Calculated properties

Ce2O3 (P-3m1), (0001) surface, 17.8 Å film by DFT-PBEsol -> density of states within about 0.2 eV of the Fermi level 1.808 states/eV per atom, spin polarisation near the Fermi level 95.93 %, largest spin moment on one atom 0.913 μB
LaScGe2Si2 (P2) by DFT-PBE (remark: doubtful: the cell and its end members may not have kept one structure) -> energy of mixing from LaGeSi and ScGeSi in the I-4m2 structure 66.89 meV/atom
3R-MoS$_{2}$ (R3m, rhombohedral), ultrathin sheet, 5L by DFT (LDA) (remark: doubtful) -> electron affinity 4.6 eV; vs experimental value: MoS2 (P63/mmc): electron affinity 4 eV
Mg3ZnO4 (P3m1), (11-20) surface, 6.6 Å film by WC -> ionization energy 5.4 eV
SnSi2CGe2 (Imm2), (010) surface, 7.7 Å film by DFT-PBE -> density of states within about 0.2 eV of the Fermi level 0.402 states/eV per atom
BiSbTe3 (R3m), sheet, 3 layers by PBE0@PBE -> calculated band gap 1.0 eV
B2 NiAl(1 1 0) surface (Pm$\bar{3}$m, cubic), t$_{film}$ = 8.1 Å by DFT-PBE -> surface energy 1.7 J/m2
Hf1 S8 Ti1 Zr2 (Amm2, orthorhombic), ultrathin sheet, 1-layer-thick film by PBE+D3(BJ) -> calculated smallest direct gap 1.137 eV
AlTaO4 (C2/m), (100) surface, 5.8 Å film by DFT-PBEsol -> surface energy 0.7 J/m2
N2 Ti1 Zr1 (P4/mmm, tetragonal), neutral Zr-on-Ti antisite, +1.5% biaxial (001) strain, 32-atom supercell, elemental reference states by DFT-r2SCAN (remark: doubtful: it includes the strain energy of another functional's geometry) -> formation energy -0.2 eV
Co1 Cu1 Si2 (Pmn2$_{1}$, orthorhombic) by DFT-PBEsol -> formation energy -0.3 eV/atom
Mo1 Se1 Te1 (P$\bar{6}$m2, hexagonal), neutral Mo vacancy (next to 6 Te), 24-atom cell, chemical potentials of the pure elements by DFT (LDA) (remark: doubtful: it includes the strain energy of another functional's geometry) -> formation energy 2.8 eV
As7 Ga4 In4 Sb1 (Amm2, orthorhombic), neutral As vacancy (site 3 of 5), 32-atom cell, chemical potentials of the pure elements by MACE-MPA-0+D3(BJ) (machine-learned potential) -> formation energy 2.1 eV
Mo1 S2 Se2 Ta1 (P3m1, trigonal), Al incorporated on the Mo sublattice, substituted fraction x = 1/4 by PBE+D3(BJ) -> density of states within about 0.4 eV of the Fermi level 0.576 states/eV per atom
Se2 V1 (P$\bar{3}$m1, trigonal), ultrathin sheet, 1-layer-thick film by PBE+D3(BJ) (remark: not the ground state) -> density of states within about 0.2 eV of the Fermi level 0.545 states/eV per atom, spin polarisation near the Fermi level -15.19 %, largest spin moment on one atom 0.522 μB
Ba2 Nb1 O6 Y1(1 1 0) surface (Fm$\bar{3}$m, cubic), t$_{film}$ = 12.0 Å by DFT-r2SCAN -> electron affinity 2.5 eV
WMoSe4 (Pmmn), sheet, 1 layer by HSE06@PBE -> electron affinity 3.3 eV
HfNb3N4 (Imm2), (100) surface, 7.5 Å film by DFT-PBE -> density of states within about 0.2 eV of the Fermi level 0.613 states/eV per atom
CuAu-ordered Ga2SbAs (P-4m2), Se substituting for Sb, 1 in 8 by WC (remark: doubtful) -> substitution energy -0.3 eV
Cd7 S5 Se2 (R3m, rhombohedral), neutral Se-on-S antisite (site 1 of 5), 42-atom cell, chemical potentials of the pure elements by PET-OMat-S (machine-learned potential) -> formation energy 0.1 eV
Na2Au (I4/mcm), (101) surface, 10.9 Å film by vdW-DF-cx -> work function 2.4 eV
TiPtSe4 (P-3m1) by MS2 -> density of states within about 0.4 eV of the Fermi level 0.255 states/eV per atom
In4SnGeSi2O14 (Cm) by DFT-PBEsol -> mean electron effective mass 0.28 m_e
Ag, slab cut parallel to the (111) plane, roughly 7 Å in thickness, outermost Ag sites occupied by Co by DFT-PBEsol -> net magnetic moment 1.3 μB/atom
Ti3Ta3Ru4Cu2 (P-3m1) by DFT-r2SCAN -> density of states within about 0.4 eV of the Fermi level 0.511 states/eV per atom
Co1 Fe7 (Im$\bar{3}$m, cubic) by DFT-PBEsol -> spin polarisation near the Fermi level 18.73 %, largest spin moment on one atom 2.438 μB
C1 Ge5 Si6 (C2, monoclinic) by DFT-PBEsol -> density 3.976 g/cm³, mean distance to the nearest neighbour 2.204 Å, lattice constant a 5.339 Å, lattice constant b 15.91 Å, lattice constant c 5.345 Å, β of the conventional cell 90.17 °
zinc-blende GaP by DFT-PBE -> bulk modulus 79 GPa; vs experimental value: bulk modulus 88.7 GPa (zincblende)
Al1 As5 Ga2 In2(0 1 0) surface (Cm, monoclinic), t$_{film}$ = 6.1 Å by SCAN -> ionization energy 5.2 eV
zinc-blende SiC(1 1 0) surface, 4.6 Å layer with hydrogen surface passivation by PBE0@PBE -> calculated smallest direct gap 4.545 eV; vs experimental value: bulk SiC (3C, F-43m): smallest direct gap 6.0 eV (298 K)
Mn (Fm$\bar{3}$m, cubic), substitutional Ni, substituted fraction x = 1/27 by DFT-r2SCAN (remark: doubtful) -> density of states within about 0.4 eV of the Fermi level 1.333 states/eV per atom
S5 Te1 Zn6 (Cm, monoclinic), Ga incorporated on the Zn sublattice (site 5 of 6), substituted fraction x = 1/12 by DFT (LDA) -> calculated gap between filled and empty levels 0.000 eV